Calculated properties

With rev-vdW-DF2, we obtain for the band of the O-H stretch of OH bonded to two Hf (2 modes per cell) at the reacting site before the step O-H* + RuCp2 → O-Ru(C5H5)* + CpH on hydroxylated m-HfO2(-111) surface (OH coverage: 2.3 nm⁻² terminal, 2.3 nm⁻² bridging) (lateral cell size 1.3 nm²) (remark: not checked against measurements) an infrared band strength per cell for out-of-plane polarisation of 15 km/mol.
With DFT (PBEsol), we obtain for the band of the Y-O stretch of O bonded to Mo and Y (mixed with the Mo-Cl stretch of Cl bonded to Mo; one mode per cell) at the reacting site after the step O-H* + MoO2Cl2 → O-MoO2Cl* + HCl on bixbyite Y2O3(111) hydroxylated to 3.1 bridging OH groups per nm² (lateral cell size 1.9 nm²) (remark: not checked against measurements; the product may have lower forms) an infrared band strength per cell for out-of-plane polarisation of 7.6 km/mol.
Calculations on the band of the Si-O stretch of O bonded to Hf and Si (mixed with the Hf-O stretch of O bonded to Hf and Si; one mode per cell) at the reacting site after the step O-HfCl3* + H2O2 → O-HfCl2(OOH)* + HCl (earlier: HfCl4 binds at O-H and loses Cl as HCl) on α-cristobalite SiO2(101) with 4.9 single silanols per nm² (1.6 nm² cell) with HSE06-D3(BJ) (remark: not checked against measurements; the product may have lower forms) yield an infrared band strength per cell for out-of-plane polarisation of 370 km/mol.
Calculations on the band of the umbrella of CH3 bonded to Si (3 modes per cell) at the reacting site after the step O-H* + SiMe3(NMe2) → O-SiMe3* + HNMe2 on β-Si3N4(0001) surface terminated with 6.0 OH and 6.0 NH per nm² (lateral cell size 1.5 nm²) with r²SCAN+rVV10 (remark: not checked against measurements; the product may have lower forms) yield an infrared band strength per cell for out-of-plane polarisation of 15 km/mol.
With DFT (PBEsol), we obtain for the band of the Si-O stretch of OH bonded to Si (mixed with the bend of OH bonded to Si; motion of the slab's own bonds; the higher in wavenumber of 2 such; 3 modes per cell) on Si0.5Ge0.5(100), with OH on each dimer's Si and H on its Ge, on alternate sides of the row (lateral cell size 1.2 nm²) (remark: not checked against measurements; one random arrangement of the alloy) an infrared band strength per cell for out-of-plane polarisation of 5.1 km/mol.
Calculations on the band of the antisymmetric C-H stretch of CH3 bonded to N (3 modes per cell) at the reacting site after the step O-H* + Hf(NMe2)4 → O-Hf(NMe2)3* + HNMe2 on hydroxylated MgO(111), with 13.1 bridging OH per nm² (lateral cell size 0.9 nm²) with DFT (PBEsol) (remark: not checked against measurements; the product may have lower forms; rough, from few k-points) yield an infrared band strength per cell, summed over the two in-plane axes of 84 km/mol.
With rev-vdW-DF2, we obtain for the band of the Ge-O stretch of OH bonded to Ge (2 modes per cell) at the reacting site after the step O-H* + Hf(NEtMe)4 → O-Hf(NEtMe)3* + HNEtMe on Ge(100)-(2×1), with one OH and one H on each dimer, and every OH on the same side of the row (1.3 nm² cell) (remark: not checked against measurements; the product may have lower forms) an infrared band strength per cell for out-of-plane polarisation of 22 km/mol.
With r²SCAN+rVV10, we obtain for the band of the antisymmetric Ge-H stretch of GeH3 bonded to Si (2 modes per cell) at the reacting site after the step Ge2H6(g) → GeH3* + GeH3* (at the two atoms of one dimer (bare Si and bare Sn)) on otherwise H-covered Si(001)-2×1 (2.4 nm² cell) (remark: not checked against measurements; the product may have lower forms) an infrared band strength per cell for out-of-plane polarisation of 17 km/mol.
Calculations on the band of the up-and-down vibration of H bonded to three Mo (mixed with the in-plane vibration of H bonded to three Mo; one mode per cell) at the reacting site after the step aniline → NHPh* + H* (aniline dissociates at a bond to H) on adsorbate-free Mo(110) (lateral cell size 1.1 nm²) with r²SCAN+rVV10 (remark: not checked against measurements; the product may have lower forms) yield an infrared band strength per cell for out-of-plane polarisation of 0.3 km/mol.
With r²SCAN+rVV10, we obtain for the band of the symmetric Ru-N stretch of NH2 bonded to two Ru (one mode per cell) at the reacting site before the step NH2* → NH* + H* (earlier: NH2 is adsorbed alone) on adsorbate-free Ru(0001) (lateral cell size 1.0 nm²) (remark: not checked against measurements) an infrared band strength per cell for out-of-plane polarisation of 0.5 km/mol.
With r²SCAN+rVV10, we obtain for the band of the Al-O stretch of OH bonded to two Al (3 modes per cell) at the reacting site after the step O-H* + HfBr4 → O-HfBr3* + HBr on hydroxylated α-Al2O3(0001), with 15.3 bridging OH per nm² (1.4 nm² cell) (remark: not checked against measurements; the product may have lower forms; less sure, as it couples to atoms that were held) an infrared band strength per cell for out-of-plane polarisation of 13 km/mol.
With DFT (PBEsol), we obtain for the band of the in-plane vibration of H bonded to three Rh (8 modes per cell) at the reacting site after the step SiH3* → SiH2* + H* (earlier: SiH4 dissociates at its bond to H) on adsorbate-free Rh(111) (lateral cell size 1.0 nm²) (remark: not checked against measurements; two H had left the Si atom beforehand, which the equation doesn't show; the product may have lower forms) an infrared band strength per cell for out-of-plane polarisation of 0.7 km/mol.
Calculations on the band of the bend of OH bonded to two Zn (mixed with the bend of OH bonded to Ga; the higher in wavenumber of 2 such; one mode per cell) at the reacting site after the step O-H* + AlMe3 → O-AlMe2* + CH4 on amorphous InGaZnO4 with a surface OH density of 6.9 nm⁻² (lateral cell size 1.2 nm²) with rev-vdW-DF2 (remark: not checked against measurements; one small patch, and a learned potential made the glass; the product may have lower forms) yield an infrared band strength per cell for out-of-plane polarisation of 0.1 km/mol.
Calculations on the band of the C-H stretch of CH bonded to three C (5 modes per cell) at the reacting site before the step C-H* + Hf(NMe2)4 → C-Hf(NMe2)3* + HNMe2 on diamond(111), with one H on each top C atom (0.9 nm² cell) with DFT (PBEsol) (remark: not checked against measurements) yield an infrared band strength per cell for out-of-plane polarisation of 64 km/mol.